## Fm-3m ThN(111) with a P4_2/mnm IrO2(110) overlayer
r2SCAN+rVV10 results
work of separation (WoS): 6.02 J/m2
shortest distance across the interface: 2.23 Å
contact potential difference: 2.33 eV

## La2O3(0001) covered by Pt(111)
r2SCAN+rVV10 results
remark: this method failed a lab check: a work of adhesion's change between two substrates
interfacial cleavage energy: 1.39 J/m2
work of adhesion (capped at twice the metal surface energy): 1.39 J/m2
Young's contact angle: 110 degrees

## P2_13 RuSi(110) with a P4_2/mnm SnO2(100) overlayer
r2SCAN+rVV10 results
work of separation (WoS): 2.55 J/m2
shortest distance across the interface: 1.64 Å
interface dipole Δ: 0.790 eV

## Fddd TiSi2(111) with a Fm-3m Ir(111) overlayer, coincidence cell 2
r2SCAN+rVV10 results
work of separation (WoS): 4.37 J/m2
shortest distance across the interface: 2.23 Å
contact potential difference: 1.05 eV

## Pm-3m TbMg(111) with a Fm-3m Cu(111) overlayer, coincidence cell 4
r2SCAN+rVV10 results
work of separation (WoS): 2.57 J/m2
shortest distance across the interface: 2.61 Å
contact potential difference: 2.10 eV

## F-43m CdS(100) on Cmcm BaZnOS(010)
r2SCAN+rVV10 results
work of separation (WoS): 0.960 J/m2
shortest distance across the interface: 2.69 Å
interface dipole Δ: 1.80 eV

## P6_3/mcm Ti5Si3(0001) with a P-6m2 WN(0001) overlayer
r2SCAN+rVV10 results
work of separation (WoS): 5.98 J/m2
shortest distance across the interface: 2.55 Å
contact potential difference: 0.921 eV

## I-42m Cu2CdGeTe4(001) with a Fm-3m MgO(100) overlayer
r2SCAN+rVV10 results
work of separation (WoS): 0.413 J/m2
shortest distance across the interface: 2.04 Å
interface dipole Δ: -0.800 eV

## I-42d CuGaSe2(110) on F-43m GaP(110)
r2SCAN+rVV10 results
work of separation (WoS): 1.56 J/m2
shortest distance across the interface: 2.20 Å
interface dipole Δ: -0.00144 eV

## Fm-3m CdF2(111) on C2/c Ta2O5(110), fit 2
r2SCAN+rVV10 results
work of separation (WoS): 0.932 J/m2
shortest distance across the interface: 2.10 Å
interface dipole Δ: -0.403 eV

## Fm-3m Cu(111) with a Fm-3m NbN(100) overlayer
r2SCAN+rVV10 results
work of separation (WoS): 1.96 J/m2
shortest distance across the interface: 2.58 Å
contact potential difference: -1.71 eV

## P4/nmm InBi(001) with a Pm-3m Ba3SnO(100) overlayer
r2SCAN+rVV10 results
work of separation (WoS): 1.12 J/m2
shortest distance across the interface: 3.45 Å
contact potential difference: -1.83 eV